DFT results

formula; system; theory; remark; result
monoclinic HfO2; O vacancy next to Ti incorporated on the Hf sublattice (VO–TiHf), charge -2, spin 1, on the O site with 4 Hf at a mean 2.20 Å, about C1 symmetry, nucleus: O with 2 Hf at 1.98 to 2.06 Å and 1 Ti at 2.13 Å, 2.13 Å from the atom with the most spin; r²SCAN on HSE06 geometries; -; "quadrupole coupling eQVzz/h of ¹⁷O -0.23 MHz; net spin on the atom (in its Voronoi cell) 0.022 electrons"
α-quartz SiO2; O vacancy next to Ge incorporated on the Si sublattice (VO–GeSi), charge +1, spin 1/2, about C1 symmetry, nucleus: O with 1 Si at 1.61 Å and 1 Ge at 1.75 Å, 1.75 Å from the atom with the most spin, the highest in isotropic coupling's size of 3 such; r²SCAN on HSE06 geometries; this charge is never the stable one; "quadrupole coupling eQVzz/h of ¹⁷O -6.26 MHz; net spin on the atom (in its Voronoi cell) 0.088 electrons"
sapphire (Al2O3); H interstitial next to the H interstitial (H_i–H_i), charge +1, spin 1/2, about C1 symmetry, nucleus: O with 4 Al at 1.87 to 2.01 Å and 1 H at 1.94 Å, 1.94 Å from the atom with the most spin; r²SCAN on HSE06 geometries; this charge is never the stable one; "quadrupole coupling eQVzz/h of ¹⁷O 2.08 MHz; net spin on the atom (in its Voronoi cell) 0.057 electrons"
wurtzite ZnO; C incorporated on the O sublattice (CO), charge 0, spin 1, about C1 symmetry, nucleus: O with 4 Zn at 1.97 to 2.00 Å, 3.18 Å from the atom with the most spin, mean of 2 alike; PBEsol on HSE06 geometries; the sign means little, as η is near 1; quadrupole coupling eQVzz/h of ¹⁷O 0.48 MHz